Compound & Space group & System & Method & Remark & Result \\
\hline
tetragonal RhFeSrP$_2$ & I$\bar{4}$m2 & - & DFT (PBEsol) & - & lowest optical-branch frequency at the BZ center (negative for an imaginary mode) 107.9 cm^-1 \\
monoclinic AlHg$_2$CuSeS$_3$ & Cm & - & DFT (PBEsol) & - & atomic volume 22.2 Å³/atom \\
Ba2RuGaO6 & Fm-3m & - & MACE-MPA-0 (machine-learned potential) & not the ground state & lowest optical-branch frequency at the BZ center (negative for an imaginary mode) 120.5 cm^-1 \\
cubic PtLaSb & F$\bar{4}$3m & at the lattice parameters of LaNiSb & hybrid DFT (HSE06) & - & computed smallest valence-to-conduction band gap at the same k-point 1.628 eV \\
rhombohedral CdFeBa$_2$ & R3m & - & MACE-MPA-0 (machine-learned potential) & - & atomic volume 41.9 Å³/atom \\
monoclinic SnIrTe & P2$_1$/c & - & SOGGA11 & doubtful: the gap is so narrow that the bands may be crossed or inverted & computed smallest valence-to-conduction band gap at the same k-point 0.561 eV \\
rhombohedral SnPb$_3$STe$_3$ & R3m & uniaxially strained by -1% along [0001] & HLE17 & - & computed smallest valence-to-conduction band gap at the same k-point 1.064 eV \\
orthorhombic Ni$_2$LaSi & Pmmn & - & hybrid DFT (HSE06) & - & DOS within ~0.2 eV of E$_F$ 0.673 states/eV per atom \\
cubic Ag$_2$KSb & Fm$\bar{3}$m & - & DFT (r2SCAN) & - & DOS within ~0.2 eV of E$_F$ 0.112 states/eV per atom \\
MgCu2Ga & P4/mmm & - & SevenNet-l3i5 (machine-learned potential) & doubtful: it relaxed to a cell whose proportions differ from the given one's by over 8% & lowest optical-branch frequency at the BZ center (negative for an imaginary mode) 110.0 cm^-1 \\
orthorhombic Co$_4$La$_2$Ge$_3$As & Amm2 & at the lattice parameters of La$_2$Co$_4$Sb$_3$As & DFT (PBEsol) & - & lowest optical-branch frequency at the BZ center (negative for an imaginary mode) 70.54 cm^-1 \\
Sr3Tl2As4 & C2/m & - & DFT (r2SCAN) & - & computed bandgap energy 0.00 eV \\